DFT results

Crystal; Symmetry; Functional; Volume [Å3/atom]
RbLiMg2Cl6; C2/c; r²SCAN+rVV10; 28.2